When Mo1 S4 Zr1 in P-6m2, hexagonal is calculated with DFT (r2SCAN) (remark: doubtful: it includes the strain energy of another functional's geometry), the formation energy is -1.17 eV per atom. We ran SCAN on a neutral S-on-Mo antisite (site 1 of 2) in NbMo2S3Se3 in P3m1 (36-atom cell, from the pure elements) (remark: doubtful: it includes the strain energy of another functional's geometry) and found that its formation energy is 6.10 eV. We ran PBE+D3(BJ) on a 2D form of ordered WS1.5Se0.5 in P21/m, monoclinic (1 layer) and found that its cleavage energy is 0.55 J/m². When V2MnCo in P4/mmm is calculated with DFT (PBEsol), the calculated band gap is 0.00 eV. We ran PET-MAD-S 1.6 (machine-learned potential) on the hcp ruthenium (10-10) surface (4.7 Å film) and found that its surface energy is 2.97 J/m². We ran DFT (LDA) on anatase HfO2 in I41/amd (remark: doubtful: it includes the strain energy of another functional's geometry) and found that its formation energy is -3.91 eV per atom. Experiment gives HfO2 (phase not stated) a formation enthalpy of -271.1 kcal/mol (298 K). We ran DFT (PBE) on Mn substituting for Bi in a sheet of BiSbSe3 (25% Mn) and found that its height between the outermost atoms is 6.993 Å, its mean distance from the doped site to its 6 nearest neighbours is 2.645 Å and its change in area per atom is -1.855 %. When the C3 Ge1 Sn4 (11-20) surface in R3m, rhombohedral (3.8 Å film) is calculated with PBE+D3(BJ) (remark: doubtful: it includes the strain energy of another functional's geometry), the surface energy is 0.96 J/m². When ordered Sn0.25Ge0.5Si0.25O2 in Pm, monoclinic is calculated with MACE-MPA-0 (machine-learned potential), the bulk modulus is 212 GPa. We ran PET-OMat-S (machine-learned potential) on Cd1 Pb3 Se5 Sn2 Te1 in Cmmm, orthorhombic and found that its volume is 29.2 Å³ per atom. We ran DFT (PBEsol) on the 2H-aluminum phosphide (10-10) surface (16.7 Å film) and found that its mean distance to the nearest neighbour is 2.340 Å, its distance between the film's outermost nuclei is 14.90 Å and its shortest distance between two atoms is 2.254 Å. We ran PBEsol+D3(BJ) on ordered Na2MgSe0.5S1.5 in Fmm2, orthorhombic and found that its volume is 24.4 Å³ per atom. We ran DFT (PBE) on the (1 1 0) surface of stishovite (silica) (12.0 Å film) and found that its surface energy is 1.00 J/m². In the lab, SiO2 (phase not stated) shows a mean surface energy of 0.307 J/m² (silica). We ran DFT (PBEsol) on the hexagonal gadolinia (0001) surface (17.5 Å film) and found that its largest spin moment on one atom is 6.761 μB. We ran DFT (LDA) on the (110) surface of SiSn in F-43m (8.6 Å film, hydrogen-capped) and found that its ionization potential is 4.56 eV. We ran DFT (PBE) on the ordered Mg0.5Zn0.5Te (1 1 0) surface in Pmc21, orthorhombic (3.9 Å film) and found that its surface energy is 0.21 J/m². When ordered NiGe0.5Si0.5 in Pmc21, orthorhombic is calculated with MACE-MPA-0 (machine-learned potential) (remark: without LO-TO splitting), the highest zone-center phonon frequency is 342 cm⁻¹. When Cd1 Li2 Sn1 in Fm-3m, cubic is calculated with DFT (PBEsol) (remark: doubtful), the density of states within about 0.4 eV of the Fermi level is 0.247 states/eV per atom. When the (100) surface of Tl2NiSnTe4 in I-42m (12.5 Å film) is calculated with PET-OMat-S (machine-learned potential), the surface energy is 0.10 J/m². We ran MACE-MPA-0 (machine-learned potential) on the (1 0 0) surface of TiSi (titanium monosilicide) in Cmmm, orthorhombic (10.8 Å film) and found that its surface energy is 1.80 J/m². We ran DFT (PBEsol) on the (001) surface of ZrVP in Pnma (11.7 Å film) and found that its mean distance to the nearest neighbour is 2.483 Å, its distance between the film's outermost nuclei is 10.29 Å and its shortest distance between two atoms is 2.395 Å. When ordered MgS0.75Se0.125Te0.125 in Cm, monoclinic is calculated with PBE+D3(BJ), the calculated widest gap near the Fermi level is 1.784 eV and the calculated gap between filled and empty levels is 1.784 eV. We ran DFT (PBEsol) on Ag substituting for Ir in Al2Ir in P4/mmm (1 in 8) and found that its density of states within about 0.4 eV of the Fermi level is 0.370 states/eV per atom. When ordered Ge0.5Si4.5C in Cm, monoclinic is calculated with optB88-vdW, the density of states within about 0.4 eV of the Fermi level is 0.104 states/eV per atom. When P substituting for N in Hf2ZrCN in R3m (1 in 7) is calculated with LAK (remark: doubtful: the average over energy may be far from the value at the Fermi level itself, and can even change the other way), the density of states within about 0.4 eV of the Fermi level is 0.429 states/eV per atom. When Ni6 P1 Sn2 in P-62m, hexagonal is calculated with DFT (LDA), the volume is 12.5 Å³ per atom. When a neutral missing gallium atom in a sheet of GaSe (gallium selenide) (36-atom cell) is calculated with DFT (PBE), the work function is 5.62 eV. We ran WC on the (001) surface of rock-salt AlAs in Fm-3m (13.1 Å film) and found that its calculated band gap is 0.00 eV. In the lab, bulk AlAs (phase not stated) shows a band gap of 2.22 eV (77 K, indirect, excitonic gap, photoluminescence). When In substituting for Zn in ZnSiN2 in R3m (under -1% of biaxial strain in the (0001) plane (on the ordered crystal's own axes), 1 in 7) is calculated with DFT (PBE), the lattice constant a is 3.055 Å, the lattice constant c is 16.01 Å, the mean distance from the doped site to its 4 nearest neighbours is 2.102 Å and the change in volume per atom is 1.550 %. We ran HSE06@PBE on a 2D form of ordered W0.5Mo0.5SeTe in Cm, monoclinic (2 layers) and found that its calculated band gap is 1.52 eV. When ordered Al0.5Ga0.5N in P4/mmm, tetragonal is calculated with DFT (PBE), the volume is 9.2 Å³ per atom. When a neutral missing sulfur atom (site 1 of 6) in P1 S3 Sn1 in Pc, monoclinic (40-atom cell) is calculated with DFT (r2SCAN), the mean outward shift of the defect site's first shell of neighbours is -0.206 Å and the largest shift of a host atom is 1.117 Å.